Simulation summary

| Crystal | Space group | System | Theory | Result |
|---|---|---|---|---|
| Mg3 S5 Se1 Zn3 | P1, No. 1 | - | HSE06 hybrid DFT | calculated direct gap E$_g$,dir 3.710 eV |
| Mo1 Nb2 S4 Se2 | P-6m2, No. 187 | - | DFT-LDA | calculated VBM–CBM gap 0.00 eV |
| Sc3GaSb4Se4Te8 | Pm | - | rev-vdW-DF2 | volumetric mass density 5.798 g/cm3; average nearest-neighbor distance 2.841 Å; a-axis length 7.145 Å; cell parameter along the b axis 4.108 Å; lattice parameter c 20.00 Å; conventional unit cell angle β 98.14 deg |
| Bi4 O9 Sc2 | C2/m, No. 12 | - | r2SCAN meta-GGA | volumetric mass density 7.320 g/cm3; average nearest-neighbor distance 2.143 Å; a-axis length 20.04 Å; cell parameter along the b axis 3.408 Å; lattice parameter c 7.332 Å; conventional unit cell angle β 104.2 deg |
| Hg2Cd3Se4Te | Imm2 | +2% biaxial strain in the (100) plane, other dimensions held | HSE06 hybrid DFT | calculated VBM–CBM gap 0.51 eV |
| BeTe (beryllium telluride) | F-43m, No. 216 | uniaxially strained by -2.4% along [110] | GAM | mean atomic volume 23.2 Å³/atom |
| Be1 Cd3 S2 Te2 | Pm, No. 6 | biaxial ε$_∥$ = -0.75%, (001) plane | r2SCAN meta-GGA | electron band mass 0.17 mₑ |
| V5Pd | P4/mmm | - | PET-OMAD-S (machine-learned potential) | mean atomic volume 13.2 Å³/atom |
| As2 Mo1 P2 W1 | Cm, No. 8 | +2.25% (010) biaxial strain, out-of-plane dimension fixed | DFT (PBEsol) | electronic density of states near the Fermi level (within about 0.2 eV) 0.182 states/eV per atom; ΔE vs. the undeformed cell 20.20 meV/atom; half-trace of the in-plane stress tensor (compression negative) 8.882 GPa |
| Hg1 Se1 Si1 | P2$_1$/m, No. 11 | - | r2SCAN meta-GGA | formation energy 0.07 eV per atom |
| Ca2 Pb4 Pd1 Pt1 | Amm2, No. 38 | - | PBEsol+DMFT | largest long-lived d-shell local moment in the paramagnetic state 0.013 μ_B; largest instantaneous d-shell magnetic moment 0.641 μ_B; quasiparticle mass enhancement 1/Z 1.002 |
| InGa2Al3As6 | P3m1 | -1.6% uniaxial strain along [11-20] | HSE06 hybrid DFT | mean atomic volume 23.4 Å³/atom |